Calculated properties

crystal, symmetry, method, remark, lowest zone-center optical phonon frequency (negative if imaginary) [cm-1]
monoclinic ordered Cd0.5Hg0.25Zn0.25Se, "Cm, No. 8", Stillinger-Weber (force field), -, 60.27
tetragonal Ni2LaSi2, "I4/mmm, No. 139", r²SCAN, doubtful, 91.30